DFT results

the aqueous equilibrium [Bi(CH3N5)(OH)(H2O)4]²⁺ + CH2N5⁻ ⇌ [Bi(CH3N5)2(OH)2(H2O)2]⁺ + H2O, ligand, in any protonation state: 5-aminotetrazolate by r²SCAN-D4/SMD//B3LYP-D4 with 12 explicit outer waters (remark: the same calculation in ωB97M-V/SMD missed its lab check; the method's mean absolute error on like measurements is 2.9 log units) => base-10 logarithm of the binding constant K at 25 °C 2.7
(111) face of bare gold, ordered monolayer of the phosphonic acid C2H7O3P (R-PO(OH)2 → RPO3H* + ½ H2, R = ethyl) by BEEF-vdW on rev-vdW-DF2 geometries (remark: this kind of calculation missed its lab check; without the herringbone reconstruction) => most stable coverage by energy per molecule (among 3.43, 3.92 and 4.58) 3.43 molecules/nm²
GaAlSb<sub>2</sub> [P-4m2], antimony-site carbon (C<sub>Sb</sub>), ordered alloy by r²SCAN+rVV10 with HSE06 band edges (remark: this method missed its lab check) => highest stable charge state 0.00 e, lowest value of q among the stable charge states -1 e
reaction Si(OSiH<sub>3</sub>)<sub>3</sub>-OH + HO<sub>2</sub>⁻ (aq, Si-O cleavage, anion O-O bond kept, SiO<sub>2</sub> cluster model), plus 3 explicit H2O, etchant conc. 1 M, proceeding associatively by ωB97M-V/SMD//B3LYP-D4 (remark: this method missed its lab check) => Gibbs energy of activation Δ‡G for TS1 measured from the isolated reactants (formation of the Si-O bond, 25 °C) 24.2 kJ mol⁻¹, Gibbs energy change from the separated reactants to the first intermediate (adduct) at 25 °C 1.0 kJ mol⁻¹, Gibbs free energy of the second transition state (H transfer) relative to the separated reactants at 25 °C 41.3 kJ mol⁻¹, G(INT2, adduct) − G(separated reactants) at 25 °C 39.6 kJ mol⁻¹, ΔG‡ for Si-O bond cleavage via TS3 measured from the separated reactants at 25 °C 51.1 kJ mol⁻¹
monoclinic HfO<sub>2</sub>, hafnium-site lutetium adjacent to hafnium-site tantalum (Lu<sub>Hf</sub>–Ta<sub>Hf</sub>), charge +1, spin 1/2, about C1 symmetry, nucleus: Hf with 7 O at 2.06 to 2.18 Å, 2.16 Å from the atom with the most spin by DD-PBE0 on HSE06 geometries (remark: the isotropic part lacks core polarization) => isotropic component of the ¹⁷⁷Hf hyperfine tensor -16.4 MHz, ¹⁷⁷Hf dipolar HFC A<sub>dip</sub> (A∥ = A<sub>iso</sub> + 2A_dip) -0.69 MHz
amorphous In-Zn oxide (In:Zn = 1:2), O atom (bonded to 2 In and 2 Zn; 3.63 Å from the defect) at an O vacancy (charge +2; the missing O was bonded to 1 In and 3 Zn; nearest metals Zn at 1.9 Å, Zn at 2.3 Å, In at 2.3 Å, Zn at 2.6 Å and Zn at 2.9 Å) by r2SCAN (remark: such values missed their lab check; a learned potential made the glass; the sign means little, as η is near 1) => C_Q(¹⁷O) 0.56 MHz, EFG tensor asymmetry 0.93
non-crystalline In-Ga oxide of metal composition In:Ga = 1:1, O atom (bonded to 2 In and 1 Ga; 3.42 Å from the defect) at an O vacancy (charge 0; the missing O was bonded to 3 Ga; nearest metals Ga at 1.4 Å, Ga at 1.9 Å, Ga at 2.3 Å, In at 3.4 Å and Ga at 3.7 Å) by LAK on r²SCAN geometries (remark: such values missed their lab check; a learned potential made the glass) => C_Q(¹⁷O) 5.38 MHz
SiH<sub>2</sub>I<sub>2</sub>* dissociation into SiHI<sub>2</sub>* and H* on Si-terminated C54 TiSi<sub>2</sub>(111) with 8.8 Si adatoms per nm², cell cross-section 1.36 nm^2 by r²SCAN+rVV10//rev-vdW-DF2 (remark: the same calculation in rev-vdW-DF2 missed its lab check on clean surfaces' barriers) => forward barrier E<sub>a</sub>,fwd, referenced to the adsorbed reactant 0.89 eV, E<sub>TS</sub> − E(separately adsorbed products) 1.68 eV, transition-state energy relative to the gas-phase reactant 0.35 eV
step N<sub>2</sub>O* → N<sub>2</sub>* + O* on p-cymene-precovered Ru(0001) (0.6 p-cymene/nm²), 1.59 nm² cell, cymene: p-cymene by r²SCAN+rVV10//rev-vdW-DF2 (remark: the same calculation in rev-vdW-DF2 missed its lab check on clean surfaces' barriers) => forward barrier E<sub>a</sub>,fwd, referenced to the adsorbed reactant 0.13 eV, E<sub>TS</sub> − E(separately adsorbed products) 3.13 eV
O-deficient orthorhombic Pca2_1 ZrO<sub>2</sub> with uncompensated vacancies on 1.56% of the O sites, pseudomorphic to the polar phase's (111) plane biaxially strained by +2%, adopting its own minimum-energy orientation, Zr<sub>32</sub>O<sub>63</sub> cell by LDA (remark: not checked against measurements) => total energy relative to the ferroelectric orthorhombic (Pca2_1) film 0.0 meV per formula unit
bare amorphous InGaZnO<sub>4</sub> plus 6.0 HCl/nm², recoil ejection of ZnCl from the surface, centre-of-mass kick of 4.814 eV on ZnCl along the outward normal, anchored by 1 Zn-O and 2 Zn-Cl bonds, Zn lying 1.76 Å under the highest atom, 1.16 nm² cell, 0 K, one trajectory by r²SCAN molecular dynamics (remark: may be off, as the trajectory didn't conserve energy well; a learned potential made the glass) => angle between the ZnCl<sub>2</sub> velocity and the surface normal at the moment of escape 47 °, parallel kinetic energy E<sub>∥</sub> of ZnCl<sub>2</sub> on clearing the surface 0.30 eV, kinetic energy of ZnCl<sub>2</sub> in its center-of-mass frame as it clears the surface 1.03 eV, slab kinetic energy at the moment of ZnCl<sub>2</sub> escape 0.89 eV, max atomic displacement (slab atoms, at the time of ZnCl<sub>2</sub> escape) 1.14 angstrom
Si(CH<sub>3</sub>)<sub>2</sub> adsorbed on Al/Cu-terminated η2-CuAl (001) (b < c < a axis convention) by r²SCAN+rVV10//rev-vdW-DF2 (remark: the same calculation in rev-vdW-DF2 missed its lab check) => formation energy referenced to gas-phase CH<sub>4</sub>, SiH<sub>4</sub> and H<sub>2</sub> 0.29 eV
non-crystalline Ga-Zn oxide of metal composition Ga:Zn = 5:1, Ga atom (with a share of the trapped electrons; neighbours O at 1.92, 1.93 and 1.96 Å; nearest metal Ga at 2.39 Å; 3.39 Å from the defect) at interstitial H (charge -1; as a hydroxyl; nearest metals Ga at 2.5 Å, Ga at 2.5 Å, Ga at 2.5 Å, Zn at 2.6 Å and Ga at 3.2 Å) by HSE06 ΔSCF on r²SCAN geometries (remark: not checked against measurements; a learned potential made the glass; metals trap two of the electrons; without the cell's charged background, about 0.2 eV higher per unit of positive charge) => Ga 2p core-level binding energy shift relative to the Ga average in the defect-free film -0.17 eV
N<sub>2</sub>H<sub>4</sub> on Rh(111) at an initial Cp coverage of 1.3 nm⁻², cell cross-section 1.57 nm^2 by rev-vdW-DF2 (remark: this method missed its lab check on clean surfaces) => adsorbate binding energy (negative = attractive) -1.29 eV
wurtzite AlN [P63mc], Mg on Al's site next to a vacancy of Al, net spin 2 μB at charge 0 and 3 μB at charge -1 by DD-r²SCAN (remark: the spin is unsure; may be a broken-symmetry spin state) => (0/-1) level relative to the valence band maximum 2.15 eV, (0/-1) level's depth below the conduction band minimum 4.50 eV
(0001)-oriented α-Al<sub>2</sub>O<sub>3</sub> with its surface hydroxylated to 15.3 bridging OH per nm², Ir atom (in a molecule with no bond to the surface; bonded to 6 O) of intact adsorbed Ir(acac)3, coverage 0.73 × 10¹⁴ cm⁻² by HSE06 ΔSCF on r²SCAN+rVV10 geometries (remark: its lab check passed, but had no case like this; its calibration, in a metal, may not carry over; less sure for a transition metal in a compound) => binding energy E<sub>b</sub> of the iridium 4f7/2 level with respect to the vacuum level of the surface without adsorbates (calibrated to one measured line) 66.83 eV
Ba+Mo co-substituted HfO<sub>2</sub> with the tetragonal P42/nmc structure (cation-site fractions: 3.12% Ba, 3.12% Mo), zero stress, one Hf<sub>30</sub>BaMoO<sub>64</sub> special quasirandom structure (SQS) by PBEsol (remark: not checked against measurements) => shortest cell edge in the pseudocubic setting 5.077 angstrom, pseudocubic lattice parameter b<sub>pc</sub>, with a<sub>pc</sub> ≤ b<sub>pc</sub> ≤ c<sub>pc</sub> 5.086 angstrom, maximum pseudocubic lattice parameter 5.213 angstrom
silanol-terminated SiO<sub>2</sub> (α-cristobalite, (101) face) with 4.9 single ≡Si–OH sites per nm², N atom (in C4H13N2OSi; bonded to 2 C and Si; one of 2 alike) of the adsorbed product of the step O-SiH(NMe2)2* + H2O2 → O-Si(NMe2)2(OH)* + H2O (earlier: SiH(NMe2)3 binds at O-H and loses NMe2 as HNMe2), coverage 0.61 × 10¹⁴ cm⁻² by HSE06 ΔSCF on r²SCAN+rVV10 geometries (remark: its lab check passed, but had no case like this; the product may have lower forms) => binding energy E<sub>b</sub> of the nitrogen 1s level with respect to the vacuum level of the surface without adsorbates (calibrated to one measured line) 404.33 eV
wurtzite-structure AlN containing 8.33 at.% strontium and 8.33 at.% tin relative to total cations, zero stress, one Al<sub>40</sub>Sr<sub>4</sub>Sn<sub>4</sub>N<sub>48</sub> SQS supercell, coherent switching path through the planar layered-hexagonal structure by HSE06 on r²SCAN+rVV10 geometries => computed energy gap (at the transition state) 2.89 eV
non-crystalline Ga-Zn oxide of metal composition Ga:Zn = 2:1, O atom (bonded to 2 Ga and 1 Zn; 3.00 Å from the defect) at an O vacancy (charge 0; the missing O was bonded to 2 Ga and 1 Zn; nearest metals Ga at 1.7 Å, Zn at 1.7 Å, Ga at 2.4 Å, Ga at 3.2 Å and Ga at 3.5 Å) by r2SCAN (remark: such values missed their lab check; a learned potential made the glass) => C_Q(¹⁷O) 4.22 MHz, EFG tensor asymmetry 0.68
hexagonal La<sub>2</sub>O<sub>3</sub> [P-3m1], lanthanum-site chromium (Cr<sub>La</sub>), charge 0, spin 3/2, about Cs symmetry, nucleus: Cr with 4 O at 1.86 to 1.94 Å, part of the defect and with the most spin by DD-PBE0 on HSE06 geometries => Voronoi spin population of the atom 2.782 electrons
bixbyite In2O3 [Ia-3], Cr on In's site, C2-symmetric In site, neutral, 3 unpaired electrons by PBEsol (partly with r²SCAN force constants) + T-matrix (remark: not checked against measurements; leaves out scattering by the defect's spin or reorientation; sensitive to a small gap between the defect's levels) => ν<sub>res</sub>, lowest resonant scattering frequency of phonons, sharp or broad, from phase shifts 4.6 THz
Ni [Fm-3m], free-standing [111] nanowire (d = 0.56 nm), 14 atoms/cell by PBEsol (remark: a lower magnetic state may have been missed) => max. site magnetic moment 0.83 μ_B, min. on-site moment μ<sub>min</sub> (negative if antiparallel to μ<sub>max</sub>) 0.70 μ_B, net total of the atom-resolved magnetic moments (14-atom cell) 10.76 μ_B
migration of the F atom deeper into Nb at its (110) surface, θ_F = 1.6 atoms/nm², lowest surface minimum → lowest subsurface minimum ≤ 2.15 Å deep by rev-vdW-DF2 (remark: not checked against measurements) => E<sub>a</sub> (overall, without ZPE) 3.91 eV, zero-point energy (ZPE) contribution to the activation barrier 0.01 eV, pre-exponential factor k<sub>0</sub> of the rate coefficient at 300 °C 2.2e+12 s⁻¹